Computed values

| formula | space group | method | result |
|---|---|---|---|
| Al<sub>3</sub>La<sub>2</sub> | Cmce, #64 | r²SCAN | mean Bader charge on lanthanum atoms 1.16 e; mean Bader charge on aluminum atoms -0.77 e |
| NaSnS2 | R-3m | r²SCAN | R(450 nm) 30 %; R(550 nm) 25 %; R(633 nm) 20 %; R(650 nm) 19 % |